Calculated properties

At the r²SCAN+rVV10 level, CsCl-type TlI (Pm$\bar{3}$m) shows a VRH shear modulus G of 10.32 GPa, an E$_{VRH}$ of 26.93 GPa, a ΔE relative to Cmcm of 9.33 meV atom⁻¹, a polycrystalline Poisson's ratio ν (Hill average) of 0.304 and a v$_{L}$ (polycrystal) of 2.220 km/s.